First-principles data

Within DFT-PBEsol, RuTaTi2 (space group No. 40) is found to have a N(E) within ~0.2 eV of EF of 1.188 states/eV per atom.

Within DFT-r2SCAN, SnPtCd (space group No. 216) is found to have a N(E) within ~0.2 eV of EF of 0.382 states/eV per atom, a Fermi velocity averaged over the Fermi surface of 11.06 10⁵ m/s, an arithmetic mean of the Voigt and Reuss shear moduli of 26.18 GPa, a Young's modulus (Voigt–Reuss–Hill average) of 72.59 GPa, a c11 of 138.8 GPa and a c12 of 90.20 GPa.

Within EAM (force field), NiMo8 (space group No. 139) is found to have a c44 of 107.9 GPa, a ν_VRH of 0.291, a longitudinal wave velocity of the polycrystalline aggregate of 6.161 km s⁻¹, an isotropic aggregate VS of 3.347 km s⁻¹ and a Debye temperature (elastic) of 447.7 K.

VCdI4 (space group C2/m) was studied in r2SCAN+D3(BJ), where its unit-cell edge length a equals 15.41 Å, its unit-cell parameter b equals 4.165 Å, its c lattice constant equals 7.272 Å, its crystallographic density Dx equals 5.404 g cm⁻³, its mean nearest-neighbour distance equals 2.883 Å and its lattice angle β of the conventional cell equals 117.9 deg.

Within DFT-r2SCAN, CrTe5 (space group No. 63) is found to have a N(E) within ~0.4 eV of EF of 0.412 states/eV per atom, a spin polarization P close to the Fermi level of 64.28 % and a maximum spin magnetic moment on a single atom of 3.093 μ_B.

TaZrHfTe6 (space group No. 8) was studied in r2SCAN+D3(BJ), where its ΔHf equals -0.79 eV atom⁻¹.

Within DFT-HSE06, CrBiCl6 (space group No. 5) is found to have a me* of 1.97 m_0.

Within mBEEF, Au2ScYSi2 (space group No. 156) (at 12 GPa) is found to have a N(E) within ~0.2 eV of EF of 0.425 states/eV per atom.

Bi3SbS3 (space group P21/m) was studied in DFT-PBEsol, where its hole effective mass mh* harmonically averaged over directions equals 0.145 m_0.

Within evGW0@r2SCAN, Na2ZnSnCl6 (space group R3) is found to have a calculated smallest direct gap of 5.286 eV.

Within DFT-PBEsol, Cr2IrSbO8 (space group No. 65) (+0.75% uniaxial strain along [001]) is found to have a net spin moment of 0.33 μB per atom.

Within DFT-r2SCAN, LiCuGa2Se2S2 (space group C2) is found to have a hole effective mass mh* harmonically averaged over directions of 0.709 m_0.